We ran r²SCAN+rVV10//rev-vdW-DF2 on SiI3OCH3* dissociation to CH3O* + SiI3* on TaSi2(10-12)-Si (remark: not checked against measurements) and found that its reaction energy with each species adsorbed separately is -1.26 eV.